Calculated properties

Within r2SCAN on r2SCAN+rVV10 geometries, an O atom (in CO2; bonded to C) of reacted CO2 (inserted into a surface Si-O bond) on amorphous SiO2 with 4.1 OH per nm² (coverage 0.69 per nm²) (remark: one small patch, and a learned potential made the glass; the surface is metastable, as it has a lower form; other products may be lower) is found to have a ground-state Bader charge of O of -1.20 e, a final-state Bader charge of O, including the core-hole charge of -0.67 e and a number of electrons gained by the adsorbate on core-hole formation from Bader analysis, which overestimates the charge transfer of 0.29.
Within r²SCAN, vacancy-compensated antipolar Pbca-Hf0.5Zr0.5O2 (6.25 cation% La, 3.12 cation% Si, 1.56% of O sites vacant) (zero pressure, one Zr15Hf14La2SiO63 SQS) (remark: not checked against measurements) is found to have a smallest of the three pseudocubic lattice parameters of 5.056 Å, an intermediate edge length of the pseudocubic cell of 5.126 Å and a longest pseudocubic lattice parameter of 5.256 Å.
Within PBEsol ΔSCF on r2SCAN geometries, a nearest-neighbor As_Si–C_Si pair in Si (silicon) (charge -1, atom: Si with 1 C at 1.87 Å and 3 Si at 2.34 to 2.42 Å, 1.9 Å from the defect) (remark: such values missed their lab check; one k-point can split like atoms by about 0.3 eV; the frozen core may make Si's shifts 10 to 20% too large) is found to have an E_B(Si 2p) − E_B(Si 2p, perfect crystal) of -0.01 eV.
The reaction N-H* + N-Hf(NEtMe)3* → (N)2Hf(NEtMe)2* + HNEtMe (later ligand exchange; following N-H* + Hf(NEtMe)4 → N-Hf(NEtMe)3* + HNEtMe; the grafted Hf is bonded to one NH and one NH2 of the surface) on β-Si3N4(0001) terminated with 6.0 NH2 and 6.0 NH groups per nm² (surface cell area 1.50 nm²) was studied in HSE06-D3(BJ)//r2SCAN+rVV10 (remark: not checked against measurements), where its reaction energy including product desorption equals 0.34 eV, its reaction energy to separated products at the most favorable site found equals 0.24 eV, its reaction energy ΔE before by-product desorption, products adsorbed equals -0.04 eV and its energy of desorption of the gaseous product equals 0.37 eV.
Within PBEsol (partly with r2SCAN force constants) + T-matrix, interstitial O in C [Fd-3m] (neutral) (remark: not checked against measurements; from a small supercell, whose images affect the defect strongly) is found to have a resonance frequency for phonon scattering of 4.1 THz.
Within r2SCAN-D4//PBE0-D3(BJ), the gas-phase reaction SiH3(OPh) → SiH2 + phenol (remark: not checked against measurements) is found to have an enthalpy of reaction at 298 K of 324.7 kJ/mol.
An H atom (neighbours Zn at 1.60 Å (which has 3 O), Zn at 1.73 Å (4 O); nearest O at 2.62 and 2.72 Å) at interstitial H (charge -1; as H on metal; nearest metals Zn at 1.6 Å, Zn at 1.7 Å, Zn at 2.9 Å, Ga at 3.2 Å and In at 3.5 Å) in amorphous indium gallium zinc oxide with an atomic ratio of In:Ga:Zn = 1:1:4 was studied in r²SCAN (remark: such values missed their lab check, which had only other elements; a learned potential made the glass; usually not the lowest form at this charge; includes a lasting rearrangement of the glass), where its C_Q(²H) equals 0.061 MHz and its EFG tensor asymmetry equals 0.54.
Within ωB97M-V//ωB97X-D3(BJ), the reaction AlH(NCO)(g) + e⁻ → AlH(g) + NCO⁻(g) (remark: not checked against measurements) is found to have a thermodynamic energy threshold E_thr at 0 K of 0.16 eV.
Within ωB97M-V//ωB97X-D3(BJ), the gas-phase dissociation GeMe3(NHMe)⁺ → GeMe2(NHMe)⁺ + CH3 (remark: not checked against measurements) is found to have a dissociation energy at 0 K of 1.39 eV.
Within HISS, Cl interstitial in amorphous In-Zn-O (In:Zn = 1:1) (site mean, E_F set to the CBM, μ = ½E(Cl2)) (remark: a learned potential made the glass; not checked against measurements) is found to have a defect formation energy, q = -1 of -0.89 eV.
wz-AlN:Li,P with 4.17% Li and 4.17% P as percentages of all cation sites (zero pressure, one Al44Li2P2N48 SQS) was studied in r2SCAN+rVV10, where its V/N_cation equals 20.64 Å^3, its c/a ratio equals 1.603 and its mean internal coordinate u equals 0.3817.
Within PBE0-D3(BJ)//ωB97X-D3(BJ), the dissociative attachment process e + WSCl3 → Cl⁻ + WSCl2 in the gas phase (remark: not checked against measurements; a ground state's spin is unsure) is found to have a thermodynamic energy threshold E_thr at 0 K of 0.31 eV.
Within r²SCAN, wurtzite GaN with 16.7% B on the cation sublattice (fully relaxed, one Ga40B8N48 SQS, uniform switching through the layered hexagonal (P6_3/mmc) structure) (remark: the same calculation in r2SCAN+rVV10 missed its lab check; real films switch at far lower fields) is found to have an intrinsic switching field from the maximum slope of the energy path, forward of 35.8 MV/cm and an intrinsic switching field from the maximum slope of the energy path, backward of 34.4 MV/cm.
Within B2GP-PLYP-D3(BJ)//ωB97X-D3(BJ), the gas-phase dissociative ionization e⁻ + BMe(OMe) → BMe + OCH3⁺ (rearranged) + 2 e⁻ (remark: not checked against measurements) is found to have a thermodynamic energy threshold E_thr at 0 K of 11.95 eV.
Within RPBE//r2SCAN+rVV10, the reaction ZrCl4 → ZrCl3* + Cl* (dissociative adsorption) on bare TiN(100) surface (surface cell area 1.16 nm²) (remark: r2SCAN+rVV10 missed its lab check on barriers; its electronic state is in doubt) is found to have an activation energy from the adsorbed state of 1.33 eV, an E_TS − E(separated reactants) of -0.21 eV and a ΔE‡_rev of 0.11 eV.
Within ωB97M-V//ωB97X-D3(BJ), the gas-phase dissociative ionization e⁻ + SiEtF2 → SiF2 + C2H5⁺ + 2 e⁻ (remark: not checked against measurements) is found to have a thermodynamic energy threshold E_thr at 0 K of 9.45 eV.